Simulation summary

[PBEsol+DMFT] CrMn5 in Amm2, #38: largest lasting moment of a d shell in the paramagnet = 0.522 μB, largest instantaneous moment of a d shell = 2.098 μB, mass enhancement of the quasiparticles = 1.540
[PBEsol+DMFT] LuCu2O4 in I41/a, #88, neutral interstitial F atom (F_i), supercell of 28 atoms: largest lasting moment of a d shell in the paramagnet = 0.382 μB, largest instantaneous moment of a d shell = 0.867 μB
[PBEsol+DMFT] Ba2CoB2O6 in C2/m, #12 (remark: not the ground state): largest lasting moment of a d shell in the paramagnet = 2.906 μB, largest instantaneous moment of a d shell = 2.923 μB
[PBEsol+DMFT] MnCr2GeS6 in R3, #146, substitutional Sb impurity at the S site (Sb_S) (site 2 of 2), 1 of 18 replaced: largest lasting moment of a d shell in the paramagnet = 3.666 μB, largest instantaneous moment of a d shell = 3.818 μB
[PBEsol+DMFT] Zr4RuAlC2 in P-6m2: largest lasting moment of a d shell in the paramagnet = 0.162 μB, largest instantaneous moment of a d shell = 1.502 μB, mass enhancement of the quasiparticles = 1.075
[PBEsol+DMFT] SrCoZnP in P4/nmm, #129, neutral Zn on the Co site (Zn_Co), supercell of 32 atoms: largest lasting moment of a d shell in the paramagnet = 0.299 μB, largest instantaneous moment of a d shell = 1.394 μB
[PBEsol+DMFT] dicobalt boride (Co2B) in I4/mcm, #140: largest lasting moment of a d shell in the paramagnet = 0.457 μB, largest instantaneous moment of a d shell = 1.494 μB, mass enhancement of the quasiparticles = 1.776
[PBEsol+DMFT] GdCo2Si2 in I4/mmm, neutral Co-on-Si antisite, 40-atom cell: largest lasting moment of a d shell in the paramagnet = 0.342 μB, largest instantaneous moment of a d shell = 1.498 μB
[PBEsol+DMFT] Dy2IrRu3Si4 in C222, #21: largest lasting moment of a d shell in the paramagnet = 0.082 μB, largest instantaneous moment of a d shell = 1.419 μB, mass enhancement of the quasiparticles = 1.056
[PBEsol+DMFT] TiNb3CN3 in Pm-3m, #221: largest lasting moment of a d shell in the paramagnet = 0.103 μB, largest instantaneous moment of a d shell = 1.612 μB
[PBEsol+DMFT] Mn6FeGaN2 in Fm-3m, #225, substitutional O impurity at the N site (O_N), 1 of 8 replaced: largest lasting moment of a d shell in the paramagnet = 3.132 μB, largest instantaneous moment of a d shell = 3.403 μB
[PBEsol+DMFT] fcc Fe in Fm-3m, Au substituting for Fe, 1 in 27: largest lasting moment of a d shell in the paramagnet = 1.769 μB, largest instantaneous moment of a d shell = 2.401 μB
[PBEsol+DMFT] potassium niobium oxide (KNbO3) in Pm, #6, substitutional La impurity at the K site (La_K), 1 of 6 replaced: largest lasting moment of a d shell in the paramagnet = 0.105 μB, largest instantaneous moment of a d shell = 1.394 μB
[PBEsol+DMFT] thallium nickelate (TlNiO3) in Pnma, #62, (001) surface plane, thickness t = 10.4 Å: largest lasting moment of a d shell in the paramagnet = 0.956 μB, largest instantaneous moment of a d shell = 1.421 μB
[PBEsol+DMFT] Mn2Ge in I4/mmm, #139, substitutional Fe impurity at the Mn site (Fe_Mn) (12-fold site), 12.5% Fe-doped: largest lasting moment of a d shell in the paramagnet = 2.201 μB, largest instantaneous moment of a d shell = 2.798 μB
[PBEsol+DMFT] CaTi2N3(010) surface in Immm, #71, thickness t = 4.1 Å: largest lasting moment of a d shell in the paramagnet = 0.206 μB, largest instantaneous moment of a d shell = 1.382 μB, mass enhancement of the quasiparticles = 1.302
[PBEsol+DMFT] NbW4AlN6 in P3m1, #156: largest lasting moment of a d shell in the paramagnet = 0.169 μB, largest instantaneous moment of a d shell = 1.626 μB
[PBEsol+DMFT] TiFeCoSn in F-43m, #216: largest lasting moment of a d shell in the paramagnet = 0.774 μB, largest instantaneous moment of a d shell = 1.797 μB
[PBEsol+DMFT] Nb2PdS4 in P-1, #2: largest lasting moment of a d shell in the paramagnet = 0.141 μB, largest instantaneous moment of a d shell = 1.668 μB, mass enhancement of the quasiparticles = 1.151
[PBEsol+DMFT] Ni3Cu(110) surface in P4/mmm, #123, thickness t = 5.2 Å: largest lasting moment of a d shell in the paramagnet = 0.700 μB, largest instantaneous moment of a d shell = 1.039 μB, mass enhancement of the quasiparticles = 5.075
[PBEsol+DMFT] Ca2MgRuO6 in C2/m, #12, substitutional Li impurity at the Mg site (Li_Mg), 1 of 4 replaced: largest lasting moment of a d shell in the paramagnet = 1.075 μB, largest instantaneous moment of a d shell = 1.941 μB
[PBEsol+DMFT] HfTa5C6 in C2/m, #12, substitutional Ti impurity at the Ta site (Ti_Ta) (site 3 of 3), 1 of 15 replaced: largest lasting moment of a d shell in the paramagnet = 0.074 μB, largest instantaneous moment of a d shell = 1.510 μB
[PBEsol+DMFT] ZrTi2VS8 in P-1, #2, neutral S vacancy (Vac_S) (site 3 of 4), supercell of 36 atoms: largest lasting moment of a d shell in the paramagnet = 1.868 μB, largest instantaneous moment of a d shell = 2.344 μB
[PBEsol+DMFT] Ba3MnSb2O6 in P-3, #147, substitutional K impurity at the Ba site (K_Ba) (9-fold site), 1 of 9 replaced: largest lasting moment of a d shell in the paramagnet = 4.772 μB, largest instantaneous moment of a d shell = 4.797 μB
[PBEsol+DMFT] 2H-tungsten diselenide in P63/mmc, #194, substitutional Cr impurity at the W site (Cr_W), 1 of 8 replaced: largest lasting moment of a d shell in the paramagnet = 0.091 μB, largest instantaneous moment of a d shell = 1.966 μB
[PBEsol+DMFT] Ti3CoS6(11-20) surface in R-3, #148, thickness t = 5.7 Å: largest lasting moment of a d shell in the paramagnet = 1.126 μB, largest instantaneous moment of a d shell = 1.649 μB, mass enhancement of the quasiparticles = 2.505
[PBEsol+DMFT] spinel zinc gallate, substitutional Ti impurity at the Zn site (Ti_Zn), 25% Ti-doped: largest lasting moment of a d shell in the paramagnet = 1.943 μB, largest instantaneous moment of a d shell = 2.067 μB
[PBEsol+DMFT] ScMnGe in P4/nmm, #129: largest lasting moment of a d shell in the paramagnet = 2.302 μB, largest instantaneous moment of a d shell = 2.834 μB
[PBEsol+DMFT] Ti2Co3IrPt2 in C2/m, #12: largest lasting moment of a d shell in the paramagnet = 0.534 μB, largest instantaneous moment of a d shell = 1.589 μB, mass enhancement of the quasiparticles = 1.677
[PBEsol+DMFT] FeBi2HfO6 in P21/c, #14: largest lasting moment of a d shell in the paramagnet = 3.854 μB, largest instantaneous moment of a d shell = 3.876 μB
[PBEsol+DMFT] Co2Ni3Cu2(100) surface in I4mm, #107, thickness t = 6.1 Å: largest lasting moment of a d shell in the paramagnet = 1.570 μB, largest instantaneous moment of a d shell = 1.847 μB, mass enhancement of the quasiparticles = 3.369
[PBEsol+DMFT] Sr2FeAlO6 in P4/mmm, #123: largest lasting moment of a d shell in the paramagnet = 3.037 μB, largest instantaneous moment of a d shell = 3.285 μB